1. CrPd2Au6 [C2/m], (010) surface, 4.0 Å film: WC (remark: not the ground state) net spin moment 0.5 Bohr magnetons per atom
2. La3NOS2 [C2/m, monoclinic]: DFT (r2SCAN) effective mass of electrons 1.01 m_0
3. Cr3Si-type V3Pt: hybrid DFT (HSE06) near-Fermi-level density of states (DOS, window half-width ≈ 0.4 eV) 0.778 states/eV per atom, Hill shear modulus 121.1 GPa, E_Hill 312.6 GPa, single-crystal elastic constant C11 468.1 GPa, single-crystal elastic constant C12 139.0 GPa, single-crystal elastic constant C44 98.47 GPa
4. thortveitite-type scandium disilicate, neutral V_Sc, 33-atom simulation cell, with respect to the elemental phases: MACE-MPA-0 (machine-learned potential) ΔEf 13.4 eV
5. CoGaGe [Pnma, orthorhombic], Ir_Co, substitution level 1/8: DFT (PBEsol) near-Fermi-level density of states (DOS, window half-width ≈ 0.4 eV) 0.553 states/eV per atom
6. InAlSe2 [Cc, monoclinic], (010) face, 8.7 Å thin film: BEEF-vdW E_vac − E_CBM 3.4 eV
7. ZrSn4S10, Cl substituting for S (site 2 of 5) in a sheet, 1 in 20: TM (remark: doubtful: it includes the strain energy of another functional's geometry) substitution energy -0.6 eV
8. ZrCu3 [P63/mmc, hexagonal], (10-10) face, 9.7 Å thin film: GAM (remark: doubtful: it includes the strain energy of another functional's geometry) γ_surf 1.7 J m⁻²
9. Nb5Mo3 [P4/mmm, tetragonal], (110) face, 4.5 Å thin film: SevenNet-0 (machine-learned potential) γ_surf 2.4 J m⁻²
10. WPd2Pt [Fmmm, orthorhombic]: SOGGA volume per atom 15 Å³ per atom
11. Sc2NiAg [P4/mmm, tetragonal], neutral Ag_Sc, 32-atom simulation cell: BEEF-vdW near-Fermi-level density of states (DOS, window half-width ≈ 0.4 eV) 0.771 states/eV per atom
12. HfRuGe [Cc, monoclinic], As_Ge (next to 3 Hf and 6 Ru), substitution level 1/12: DFT (r2SCAN) length of lattice vector a 10.05 Å, b lattice parameter 11.58 Å, lattice constant c 6.724 Å, mean distance between the dopant and its 9 nearest neighbours 2.621 Å, volume change per atom -0.028 %